Simulation summary

Within transition-state theory on optB88-vdW//r2SCAN+rVV10, the reaction MoO2Br2 → MoO2Br2* (in which the surface's Si-N bond parts) at a full inhibitor layer of acetylacetone (enol) (bound by Hacac + NH2* → C5H7O2* + NH3; 3.4 per nm²), less one molecule per cell, on a-Si3N4 surface bearing 4.3 NH2 groups and 4.3 NH groups per nm² (1.16 nm² cell, gas at 10 Pa) (remark: not checked against measurements; an unconfirmed saddle; its edge-sharing tetrahedra may be unusually reactive; one patch of a glass that a learned potential made; the slab has a lower form; with estimated vibrations) is found to have a log10 of the net turnover frequency in s⁻¹ at 250 °C, neglecting competing reactions of -9.6, a log10 of the net turnover frequency in s⁻¹ at 400 °C, neglecting competing reactions of -7.5 and a log10 of the net turnover frequency in s⁻¹ at 550 °C, neglecting competing reactions of -6.9.

The reaction Ru(EtCp)2 → Ru(EtCp)* + EtCp* (Ru(EtCp)2 = bis(ethylcyclopentadienyl)ruthenium) at a full inhibitor layer of pyridine (bound by pyridine → C5H4N* + ½ H2; 4.7 per nm²) on bare Cu(111) slab (1.48 nm² cell, gas at 10 Pa) was studied in transition-state theory on r2SCAN+rVV10 (remark: not checked against measurements; a surface atom is drawn up, over an unknown barrier; from a constrained structure, not a true saddle; the final products' energy is unknown; with estimated vibrations), where its log10 of the net turnover frequency in s⁻¹ at 150 °C, neglecting competing reactions equals -44.0, its log10 of the net turnover frequency in s⁻¹ at 250 °C, neglecting competing reactions equals -35.7 and its log10 of the net turnover frequency in s⁻¹ at 350 °C, neglecting competing reactions equals -30.1.

Within transition-state theory on rev-vdW-DF2//r2SCAN+rVV10, the reaction O-H* + Ru(EtCp)(dmpd) → O-Ru(EtCp)* + Hdmpd (Ru(EtCp)(dmpd) = (2,4-dimethylpentadienyl)(ethylcyclopentadienyl)ruthenium) on a-SiO2 with a surface OH coverage of 4.1 per nm² (1.45 nm² cell, gas at 10 Pa) (remark: this method missed its lab check on sticking probabilities; an approximate top, which may be no true saddle; one patch of a glass that a learned potential made; the product can fall back, so it assumes a further step that takes 1 s; the slab has a lower form) is found to have a log10 of the net turnover frequency in s⁻¹ at 150 °C, neglecting competing reactions of -5.4, a log10 of the net turnover frequency in s⁻¹ at 250 °C, neglecting competing reactions of -3.9, a log10 of the net turnover frequency in s⁻¹ at 350 °C, neglecting competing reactions of -2.5 and a log10 of the net turnover frequency in s⁻¹ at 450 °C, neglecting competing reactions of -1.4.

Within transition-state theory on rev-vdW-DF2//r2SCAN+rVV10, the reaction [CH3S]* + Mo(CO)6 → [CH3S]Mo(CO)5* + CO at a full inhibitor layer of methanethiol (bound by MeSH + OH* → CH3S* + H2O; 4.5 per nm²) on a-Al2O3 with a surface OH coverage of 7.2 per nm² (1.11 nm² cell, gas at 10 Pa) (remark: not checked against measurements; one patch of a glass that a learned potential made; the slab has a lower form; with estimated vibrations) is found to have a log10 of the net turnover frequency in s⁻¹ at 150 °C, neglecting competing reactions of -9.4, a log10 of the net turnover frequency in s⁻¹ at 250 °C, neglecting competing reactions of -7.5 and a log10 of the net turnover frequency in s⁻¹ at 350 °C, neglecting competing reactions of -6.2.

Within transition-state theory on optB88-vdW//r2SCAN+rVV10, the reaction [CHO2]* + Hf(NMe2)4 → NMe2* + [CHO2]Hf(NMe2)3* (Hf(NMe2)4 = tetrakis(dimethylamido)hafnium) at a full inhibitor layer of HCOOH (bound by HCOOH → CHO2* + ½ H2; 7.6 per nm²), less one molecule per cell, on bare Ru(0001) slab (1.57 nm² cell, gas at 10 Pa) (remark: not checked against measurements; from a constrained structure, not a true saddle; the product can fall back, so it assumes a further step that takes 1 s; with estimated vibrations) is found to have a log10 of the net turnover frequency in s⁻¹ at 150 °C, neglecting competing reactions of -12.0, a log10 of the net turnover frequency in s⁻¹ at 250 °C, neglecting competing reactions of -11.1 and a log10 of the net turnover frequency in s⁻¹ at 350 °C, neglecting competing reactions of -11.5.

Within transition-state theory on rev-vdW-DF2//r2SCAN+rVV10, the reaction [C3H7O]* + Ru(EtCp)2 → EtCp* + [C3H7O]Ru(EtCp) (Ru(EtCp)2 = bis(ethylcyclopentadienyl)ruthenium) at a full inhibitor layer of isopropanol (bound by iPrOH → C3H7O* + ½ H2; 5.0 per nm²), less one molecule per cell, on pristine (100) surface of TiN (1.78 nm² cell, gas at 10 Pa) (remark: not checked against measurements; from a constrained structure, not a true saddle; the final products' energy is unknown; with estimated vibrations) is found to have a log10 of the net turnover frequency in s⁻¹ at 150 °C, neglecting competing reactions of -65.1, a log10 of the net turnover frequency in s⁻¹ at 250 °C, neglecting competing reactions of -52.8 and a log10 of the net turnover frequency in s⁻¹ at 350 °C, neglecting competing reactions of -44.5.

The reaction [C4H7O]* + MoCl5 → Cl* + [C4H7O]MoCl4* at a full inhibitor layer of butanal (bound by butanal → C4H7O* + ½ H2; 5.9 per nm²) on bare Mo(110) slab (1.54 nm² cell, gas at 10 Pa) was studied in transition-state theory on rev-vdW-DF2//r2SCAN+rVV10 (remark: not checked against measurements; each molecule is taken to wait as the bound ion; no saddle was found; the adsorbed precursor is ionized, so this holds only at about one per cell; the product can fall back, so it assumes a further step that takes 1 s; the products lie above the transition state; with estimated vibrations), where its log10 of the net turnover frequency in s⁻¹ at 250 °C, neglecting competing reactions equals -19.5, its log10 of the net turnover frequency in s⁻¹ at 400 °C, neglecting competing reactions equals -18.3 and its log10 of the net turnover frequency in s⁻¹ at 550 °C, neglecting competing reactions equals -17.6.

Within transition-state theory on rev-vdW-DF2//r2SCAN+rVV10, the reaction O-H* + HfCp2Cl2 → O-Hf(C5H5)Cl2* + CpH (HfCp2Cl2 = dichlorobis(cyclopentadienyl)hafnium) at a full inhibitor layer of acetic acid (bound by AcOH + OH* → C2H3O2* + H2O; 6.7 per nm²), less one molecule per cell, on a-HfO2 with a surface OH coverage of 6.7 per nm² (1.19 nm² cell, gas at 10 Pa) (remark: not checked against measurements; a surface atom is drawn up, over an unknown barrier; from a constrained structure, not a true saddle; one patch of a glass that a learned potential made; the true top may be higher; with estimated vibrations) is found to have a log10 of the net turnover frequency in s⁻¹ at 150 °C, neglecting competing reactions of -14.5, a log10 of the net turnover frequency in s⁻¹ at 250 °C, neglecting competing reactions of -12.1 and a log10 of the net turnover frequency in s⁻¹ at 350 °C, neglecting competing reactions of -10.5.